Simulation summary

In experiments on InAs (F-43m), the Young's modulus is 74 GPa. In experiments on InAs (zincblende, F-43m), the shear modulus is 31.4 GPa (isotropic polycrystal average). 2H-indium monoarsenide was studied in PBE (remark: doubtful), where its polycrystalline shear modulus in the Voigt-Reuss-Hill approximation equals 23.11 GPa, its E_VRH equals 59.80 GPa, its elastic stiffness constant C11 equals 80.79 GPa, its elastic stiffness constant C12 equals 37.97 GPa, its elastic stiffness constant C13 equals 24.90 GPa and its elastic stiffness constant C33 equals 97.64 GPa.
Within MACE-MPA-0 (machine-learned potential), MgZn₃O₄ in P3m1 is found to have a polycrystalline shear modulus in the Voigt-Reuss-Hill approximation of 41.79 GPa, an E_VRH of 113.1 GPa, an elastic stiffness constant C11 of 192.4 GPa, an elastic stiffness constant C12 of 109.4 GPa, an elastic stiffness constant C13 of 91.51 GPa and an elastic stiffness constant C33 of 187.8 GPa.
rock-salt magnesium telluride was studied in r2SCAN, where its polycrystalline shear modulus in the Voigt-Reuss-Hill approximation equals 33.98 GPa, its E_VRH equals 83.12 GPa, its Poisson's ratio ν_H in the Hill approximation equals 0.223, its isotropic aggregate V_P equals 4.461 km/s, its v_t (polycrystal) equals 2.663 km/s and its θ_D from the mean sound velocity equals 295.0 K.
Pb₂Pd₃Ga in R-3m was studied in PET-MAD-S 1.6 (machine-learned potential), where its polycrystalline shear modulus in the Voigt-Reuss-Hill approximation equals 20.88 GPa, its E_VRH equals 58.58 GPa, its elastic stiffness constant C11 equals 135.2 GPa, its elastic stiffness constant C12 equals 74.99 GPa, its elastic stiffness constant C13 equals 78.02 GPa and its elastic stiffness constant C33 equals 181.2 GPa.